Ge$_{2}$SiN$_{4}$ (R3m), aluminum-on-silicon substitution (Al$_{Si}$) (6-fold site), 1 in 4; GGA-PBEsol (remark: doubtful: the moment doesn't fit the electron count, so bands are partly filled on this k-mesh); total magnetic moment per cell: 0.866 Bohr magnetons; maximum site-projected spin moment: 0.063 Bohr magnetons